Computed values

formula; symmetry; case; functional; formation energy [eV per atom]; experiment
K2O2; I41/acd; -; PBE; -1.04; K2O2 (Cmce): formation enthalpy -494.1 kJ/mol (298.15 K)
Cu2MoO4; I41/amd; -; r²SCAN; -1.25; -
Cs2TlBiBr6; I4/m; -; r2SCAN+rVV10; -1.38; -
Cu3Sn; P63/mmc; -; r²SCAN; 0.03; Cu3Sn (phase not stated): formation enthalpy -30.1 kJ/mol
ZnBe4Se5; I-4; -; r²SCAN; -0.91; -
Ra2BaPoO6; C2/m; -; r²SCAN; -2.22; -
F7PdRu; Imma; -; r2SCAN+rVV10; -1.76; -
CoFe3Si4; R3; -; PBE; -0.53; -
AsBO3; R3; -; r2SCAN+rVV10; -1.86; -
Rb2Se4U; I4/mmm; -; r2SCAN+rVV10; -1.31; -
C6CaFeN6Rb2; Fm-3m; -; r²SCAN; -0.41; -
Ba3MgNb2O9; P-3m1; -; PBE; -2.92; -
Cr2MnRe2; I4/mmm; -; PBE; 0.07; -
CaMn4O8; Pmmn; -; r2SCAN+U; -2.11; -
BiSe2Tl; R-3m; -; HSEsol; -0.45; -
B4CaOs4; P42/n; no spin; PBE; -0.26; -